Simulation summary

LAK on r2SCAN geometries predicts that a Zn atom (bonded to 4 O and 1 H; to 4 O without the defect; 1.74 Å from the defect) at an O vacancy holding one H (charge +1; as H on metal; the missing O was bonded to 1 In, 1 Ga and 2 Zn; nearest metals Zn at 1.7 Å, Zn at 1.8 Å, Ga at 2.1 Å, In at 3.0 Å and Zn at 3.2 Å) in amorphous InGaZnO4 (cooled at 3 K/ps) (remark: such values missed their lab check; a learned potential made the glass; includes a lasting rearrangement of the glass) has a ⁶⁷Zn quadrupolar coupling constant C_Q of 20.4 MHz.